DFT results

We ran r2SCAN on r2SCAN+rVV10 geometries on an O atom (bonded to C, and to Ga of the surface) of intact adsorbed CO2 on pristine am-InGaZnO₄ surface (0.86 nm⁻² coverage) (remark: one small patch, and a learned potential made the glass; a bond of the surface opens) and found that its Bader charge of O (ground state) is -1.22 e, its Bader charge of O (with the core hole, counting its charge) is -0.69 e and its adsorbate's gain of Bader electrons with the core hole (which overstates the charge transfer) is 0.39.